crystal & symmetry & system & functional & result \\
\hline
V3Sc2O8 & C2/m & - & r²SCAN & shear modulus μ 77 GPa; Young modulus 203 GPa \\
Fe2ZnCu6Ge3S12 & I-4 & temperature: 300 & Boltzmann equation in the hybrid HSE06 & mode-averaged relative phonon linewidth ⟨Γ/ω⟩ (HSE06 + BTE, 300 K) 3.46 % \\